Computed values

When monoclinic aluminum titanium oxide (Al<sub>2</sub>Ti<sub>2</sub>O<sub>7</sub>) in C2/c is calculated with PBEsol (remark: doubtful), the hole mass (harmonic mean over directions) is 2.763 m_e. When Co3Ru2Cu2 in C2/m (on the lattice of Co3Ni2Cu2) is calculated with r2SCAN, the net moment is 0.90 μB/atom. We ran HSE06 on trigonal BaB<sub>2</sub>F<sub>8</sub> in P-3m1 (with the lattice vectors of SrB<sub>2</sub>F<sub>8</sub>) and found that its theoretical band gap is 10.60 eV. We ran HSE06 on rhombohedral tin aluminum carbide (SnAl<sub>2</sub>C) in R-3m and found that its density of states within about 0.2 eV of the Fermi level is 0.231 states/eV per atom and its mean Fermi velocity is 10.81 10⁵ m/s. When orthorhombic Hf<sub>3</sub>GeO<sub>8</sub> in Cmmm is calculated with evGW0@r2SCAN, the theoretical smallest direct gap is 2.864 eV. When cubic vanadium bismuth oxide (VBiO<sub>3</sub>) in Pm-3m (with the lattice vectors of AlBiO<sub>3</sub>) is calculated with r2SCAN, the density of states within about 0.2 eV of the Fermi level is 0.621 states/eV per atom and the spin polarisation near the Fermi level is 76.87 %. When trigonal TlNO<sub>2</sub> (thallium nitrite) in P3<sub>1</sub>21 (+2.4% (0001) biaxial strain) is calculated with RS-DDH, the theoretical band gap is 4.02 eV. When hexagonal LaSH in P-6m2 (external pressure of 12 GPa) is calculated with LDA, the volume is 15.5 Å³/atom.